Calculated properties

Within DFT-HSE06, the Si_N defect in w-aluminum nitride (charge +2, spin 3/2, about C3v symmetry, nucleus: Al with 4 N at 1.86 to 2.11 Å, 1 Si at 2.42 Å and 3 Al at 2.61 Å, 2.42 Å from the atom with the most spin) is found to have a ²⁷Al quadrupolar coupling constant of 12.5 MHz, an EFG asymmetry parameter η of 0.00, a ∫(ρ↑ − ρ↓) dV over the atom's Voronoi cell of 0.073 electrons, a site-projected net spin of s character (PAW sphere) of -0.004 electrons, a l = 1 component of the spin population in the atom's PAW sphere of 0.013 electrons and a d contribution to the site's PAW-sphere spin magnetisation of 0.019 electrons.